Simulation summary

HSE06 hybrid DFT gives Sr4BiSbBr2 (space group P21/m) (2 + 2 superlattice) a mean distance from Sb to its 6 nearest neighbours of 3.244 Å and a mean distance from Bi to its 6 nearest neighbours of 3.282 Å.